formula & space group & theory & formation energy [eV per atom] \\
\hline
monoclinic Pb$_2$HgCl$_4$ & C2/m, No. 12 & r²SCAN & -1.1 \\
orthorhombic Ga$_3$In$_2$Sb$_5$ & Imm2, No. 44 & PET-OMat-S (machine-learned potential) & -0.1 \\